Simulation summary

hexagonal Nb₄B₂SnTe (P6̄m2, hexagonal), uniaxially strained by -1.2% along [112̄0] / r²SCAN / ⟨ε⊥⟩: 0.337 %
NbTaSi2C4 (P3m1), -2.4% uniaxial strain along [11-20] / r²SCAN / ⟨ε⊥⟩: 0.562 %
Mg4RhPd2Au (R-3m), +1% uniaxial strain along [0001] / r²SCAN / ⟨ε⊥⟩: -0.238 %
Hf2MnRh (P4/mmm), +1.6% uniaxial strain along [110] / r²SCAN / ⟨ε⊥⟩: -0.481 %
trigonal PtSnTe₃S (P3m1, trigonal), uniaxially strained by +0.5% along [112̄0] / r2SCAN+D3(BJ) / ⟨ε⊥⟩: -0.240 %
trigonal ordered ZrS₀.₅Se₀.₅Te (P3m1, trigonal), uniaxially strained by +0.8% along [112̄0] / r2SCAN+D3(BJ) / ⟨ε⊥⟩: -0.247 %
rhombohedral ordered Ga₀.₅Al₀.₅N (R3̄m, rhombohedral), uniaxially strained by +1.5% along [0001] / r²SCAN / ⟨ε⊥⟩: -0.151 %
trigonal TiMoS₃Se (P3m1, trigonal), uniaxially strained by +1.5% along [112̄0] / r2SCAN+D3(BJ) / ⟨ε⊥⟩: -0.346 %
trigonal CaSn₂ (P3̄m1, trigonal), uniaxially strained by +3% along [112̄0] / r²SCAN / ⟨ε⊥⟩: -1.077 %
trigonal AlSiP (P3m1, trigonal), uniaxially strained by -1.5% along [0001] / r²SCAN / ⟨ε⊥⟩: 0.291 %
rhombohedral ScSnSbTe₄ (R3m, rhombohedral), uniaxially strained by +2% along [0001] / r2SCAN+rVV10 / ⟨ε⊥⟩: -0.398 %
rhombohedral ordered In₀.₂Ga₀.₈P₀.₆As₀.₄ (R3m, rhombohedral), uniaxially strained by +1.5% along [112̄0] / HSE06 / ⟨ε⊥⟩: -0.342 %
MgHgSn2P4 (I-4), -1.6% uniaxial strain along [001] / HSE06 / ⟨ε⊥⟩: 0.582 %
tetragonal RuIn₃ (P4₂/mnm, tetragonal), uniaxially strained by +2.4% along [110] / r²SCAN / ⟨ε⊥⟩: -0.714 %
tetragonal RhCu₂In (P4/mmm, tetragonal), uniaxially strained by +1.2% along [001] / r²SCAN / ⟨ε⊥⟩: -0.371 %
TlHF2 (R-3m), -1% uniaxial strain along [0001] / r²SCAN / ⟨ε⊥⟩: 0.427 %
tetragonal ordered In₀.₅Al₀.₅Sb₀.₂₅As₀.₇₅ (P4̄m2, tetragonal), uniaxially strained by +0.75% along [001] / HSE06 / ⟨ε⊥⟩: -0.243 %
trigonal CaLaPd₂As₂ (P3̄m1, trigonal), uniaxially strained by +2.4% along [112̄0] / r²SCAN / ⟨ε⊥⟩: -0.848 %
ZnSiN2 (R-3m), +0.5% uniaxial strain along [0001] / r²SCAN / ⟨ε⊥⟩: -0.068 %
rhombohedral tungsten disulfide, uniaxially strained by -1.2% along [11̄00] / r2SCAN+D3(BJ) / ⟨ε⊥⟩: 0.259 %
tetragonal Ir₄PdAuZn₆ (I4/mmm, tetragonal), uniaxially strained by +1% along [001] / r²SCAN / ⟨ε⊥⟩: -0.376 %
tetragonal AgHg₂InS₄ (I4̄2m, tetragonal), uniaxially strained by +1% along [001] / r²SCAN / ⟨ε⊥⟩: -0.436 %
tetragonal Ba₄Ge₃O₁₀ (I4/mmm, tetragonal), uniaxially strained by +1.5% along [110] / HSE06 / ⟨ε⊥⟩: -0.288 %
layered LiCoO2 (R-3m), +2.4% uniaxial strain along [1-100] / r²SCAN / ⟨ε⊥⟩: -0.513 %